[DFT-PBEsol] Cd3Zn5S8 (space group P3m1), +3% uniaxial strain along [1-100]: strain energy E_s = 3.918 meV atom⁻¹, applied uniaxial stress (σ > 0 for tension) = 2.123 GPa
[DFT-PBE] orthorhombic PdNiAg2 (space group #47), alternating spin-up and spin-down (100) planes: calculated electronic band gap = 0.00 eV
[PET-OMat-S (machine-learned potential)] cubic AlIn3P4 (space group #215), uniaxial strain ∥ [110]: -1%: strain energy E_s = 0.735 meV atom⁻¹, applied uniaxial stress (σ > 0 for tension) = -0.939 GPa
[DFT-PBEsol] Ba2YBiO6 (space group Fm-3m), on the lattice of Ba2YNbO6 (remark: doubtful): calculated electronic band gap = 2.72 eV
[SevenNet-l3i5 (machine-learned potential)] RbW2O6 (space group Fm-3m), +1.5% biaxial strain in the (001) plane: volume per atom = 14.1 A^3/atom
[DFT-PBEsol] In4SbAs3 (space group P3m1), +0.8% biaxial strain in the (0001) plane: length of lattice vector a = 4.409 Å, lattice parameter c = 14.32 Å, ρ = 5.552 g cm⁻³, average nearest-neighbor distance = 2.666 Å, minimum first-shell distance around Sb = 2.767 Å, maximum first-shell bond length around antimony = 2.830 Å
[DFT-PBE] hexagonal Hf2Zr2Cr3Fe5 (space group #194): volume per atom = 14.5 A^3/atom
[GW (G0W0 from PBE)] GaSe (space group C2/m): calculated electronic band gap = 1.59 eV [measured: GaSe (phase not stated): band gap 2.13 eV (0 K)]
[DFT-PBE] rhombohedral GaAl (space group #166), -1.5% isotropic strain within the (10-10) plane: volume per atom = 17.4 A^3/atom
[DFT-PBEsol] trigonal MgCd3Cu2O6 (space group #156): density of states N(E) averaged over approximately E_F ± 0.4 eV = 0.307 states/eV per atom
[DFT-r2SCAN] rhombohedral Nb3WMo3 (space group #160), +3% isotropic strain within the (0001) plane: strain component in the direction normal to (0001) = -2.426 %
[DFT-PBEsol] trigonal In2GaP2Sb (space group #156), +4.5% shear deformation between [0001] and [11-20]: calculated electronic band gap = 0.00 eV
[SevenNet-0 (machine-learned potential)] In5AlN3As3 (space group Cm): lowest zone-centre optic mode frequency (negative when imaginary) = 29.75 cm^-1
[DFT-PBEsol] tetragonal Hf3TiO8 (space group #115), at 4 gigapascals: calculated electronic band gap = 2.25 eV
[DFT-PBE] monoclinic HfZrTi2O8 (space group #6), uniaxial strain ∥ [001]: -1%: volume per atom = 19.0 A^3/atom
[DFT (LDA)] Si (space group Pm-3m), at 10 GPa: density of states N(E) averaged over approximately E_F ± 0.4 eV = 0.411 states/eV per atom
[r²SCAN+SOC] triclinic Li2BiAsCl12 (space group #2) (remark: doubtful: it includes the strain energy of another functional's geometry): formation enthalpy = -0.90 eV/atom
[DFT-PBEsol] PrNi2B2C (space group I4/mmm): magnetization M = 0.35 Bohr magnetons per atom
[MACE-MPA-0 (machine-learned potential)] monoclinic Al3NPAs (space group #8): lowest zone-centre optic mode frequency (negative when imaginary) = 67.88 cm^-1
[DFT-PBEsol] rhombohedral TiSi6C7 (space group #160), uniaxial strain ∥ [0001]: -1.5%: hole effective mass (harmonic mean over directions) = 3.009 m0, strain energy E_s = 3.636 meV atom⁻¹, applied uniaxial stress (σ > 0 for tension) = -7.195 GPa
[MACE-MPA-0 (machine-learned potential)] Ta2NbPN2 (space group Pm): bulk modulus = 161 GPa
[DFT-PBE] monoclinic Mg10TlPb (space group #5): volume per atom = 23.7 A^3/atom
[DFT-PBE] rhombohedral PbSnCTe (space group #160), uniaxially strained by +3% along [11-20], zero transverse strain: density of states N(E) averaged over approximately E_F ± 0.2 eV = 0.346 states/eV per atom
[DFT (LDA)] cubic MoSi2 (space group #225): density of states N(E) averaged over approximately E_F ± 0.2 eV = 0.718 states/eV per atom, average Fermi velocity = 4.615 10⁵ m/s, energy per atom referenced to the P6222 structure = 841.1 meV atom⁻¹
[DFT-PBEsol] orthorhombic TiFeO4 (space group #21), uniaxial strain ∥ [110]: +0.75%: magnetization M = 0.01 Bohr magnetons per atom
[DFT-PBEsol] tetragonal BaSrRuO4 (space group #107), +1% isotropic strain within the (001) plane: density of states N(E) averaged over approximately E_F ± 0.2 eV = 0.569 states/eV per atom, strain energy E_s = 2.662 meV atom⁻¹, average of the two in-plane principal stresses (tension taken as positive) = 2.997 GPa
[MACE-MPA-0 (machine-learned potential)] monoclinic TaNbVN3 (space group #6): bulk modulus = 322 GPa
[AM05] tetragonal ZrTi3VN5 (space group #107): magnetization M = 0.04 Bohr magnetons per atom
[GLLB-SC] chalcopyrite CuGaSe2, at 4 gigapascals: calculated min. direct gap = 1.319 eV [measured: CuGaSe2 (chalcopyrite, I-42d) at ambient pressure: band gap 1.7 eV (direct)]
[DFT-PBEsol] cubic Cs2GdAgCl6 (space group #225): length of lattice vector a = 10.62 Å, ρ = 4.130 g cm⁻³, average nearest-neighbor distance = 2.862 Å [measured: a = 10.758 Å (elpasolite (cubic K2NaAlF6 type), powder X-ray diffraction)]
[vdW-DF-C09] La2FeNiGa4 (space group Amm2): density of states N(E) averaged over approximately E_F ± 0.2 eV = 0.754 states/eV per atom, DOS spin polarization near E_F = -9.97 %, largest atomic spin magnetic moment = 1.955 μB
[DFT-PBEsol] double perovskite La2CrFeO6 (space group #148): length of lattice vector a = 5.519 Å, lattice parameter c = 13.19 Å, ρ = 6.899 g cm⁻³, average nearest-neighbor distance = 2.032 Å, minimum first-shell distance around Cr = 1.932 Å, maximum first-shell bond length around chromium = 1.932 Å